Task: estimate the HSE06 + SOC result for Zn0.5625Cd0.4375Se0.375Te0.625/InAs on InAs(110).
Answer: hole barrier from the first layer into the second -0.282 eV, theoretical first layer's gap 1.436 eV and theoretical second layer's gap 0.300 eV

Task: estimate the r2SCAN with hybrid band edges result for the amorphous Ga0.9Zr0.1O1.55/4H-SiC heterojunction (remark: a learned potential made the glass; this method failed a lab check: barrier for electrons).
Answer: electron barrier -0.711 eV

Q: What does r2SCAN with HSE06 band edges give for the Er/In2AsP (110) interface (remark: this method failed a lab check: a barrier's change between two contacts on one III–V crystal; this method failed a lab check: a barrier's change between two nitrides or other such compounds on Si or Ge; 4f levels left out)?
A: The electron barrier is -0.04 eV and the hole barrier is 0.79 eV.

Task: estimate the r2SCAN+rVV10 result for the MoB (112)/Ru (0001) interface.
Answer: work of separation 4.73 J/m², work of adhesion (at most twice the metal's surface energy) 4.73 J/m², contact angle 63 degrees and spacing 1.75 Å

Q: What does r2SCAN+rVV10 give for orthorhombic V6Si5 (010)/hexagonal CdSe (11-20) (remark: this method failed a lab check: work of separation)?
A: The work of separation is 1.36 J/m².

Q: What does r2SCAN with HSE06's opening give for amorphous SiO2/largely crystalline HfO2 with an oxide layer of 75% Zr and 25% Ce (remark: a learned potential made the glass)?
A: The theoretical slab gap is 2.885 eV.

Task: estimate the r2SCAN+rVV10 with HSE06 band edges result for the cubic CrN (100)/tetragonal MgF2 (101) heterojunction.
Answer: valence offset (film less substrate) 5.83 eV and conduction offset (film less substrate) -2.19 eV

Q: What does r2SCAN+rVV10 give for cubic YSe (100)/monoclinic SrBiO3 (10-1)?
A: The shortest distance across is 1.99 Å and the interface dipole is -0.73 eV.

Task: estimate the a dielectric-dependent hybrid + SOC result for the β-(Al0.125Ga0.875)2O3/β-AlGaO3 interface, strained to β-Ga2O3 (001) (remark: this method failed a lab check: barrier for holes).
Answer: hole barrier from the first layer into the second 0.093 eV

Q: What does r2SCAN+rVV10 give for Pm-3m ScPt3(111) on P-3m1 SrMg2N2(0001)?
A: The shortest distance across is 2.06 Å and the interface dipole is 2.11 eV.

Task: estimate the r2SCAN result for As_Si at the TiN(111)/4H-SiC(0001) interface (3.05·10¹⁴ at./cm²) (remark: the reference site may not be converged; a lone dopant may differ; an idealized interface; this method failed its lab check on Si and Ge).
Answer: segregation energy (from the interior of 4H-SiC) -0.70 eV

Task: estimate the r2SCAN+rVV10 result for monoclinic Ta2Se3 (10-1)/cubic CdSe (110) (remark: this method failed a lab check: work of separation).
Answer: work of separation 0.28 J/m²

Task: estimate the r2SCAN result for amorphous SiO2 with a Sn3Sc overlayer (remark: a learned potential made the glass).
Answer: effective work function 3.939 eV, work function of the parted electrode 3.965 eV and unrelaxed work of separation 0.308 J/m²

Task: estimate the r2SCAN+rVV10 result for orthorhombic Ir2Si (100)/cubic SiGe (110) (remark: this method failed a lab check: work of separation).
Answer: work of separation 4.34 J/m²

Q: What does r2SCAN+rVV10 with HSE06 band edges give for the cubic Si (100)/tetragonal SrBr2 (001) heterojunction?
A: The valence offset (film less substrate) is 2.89 eV and the conduction offset (film less substrate) is -1.50 eV.

Task: estimate the r2SCAN with HSE06 band edges result for the TaB2/AlN (0001) interface (remark: this method failed its lab check).
Answer: electron barrier 2.72 eV and hole barrier 2.89 eV